{"formula": "K3VBr6", "sg": "R-3c", "xc": "r2SCAN+U+rVV10", "mean spins with what they induce (V) [μB]": 2}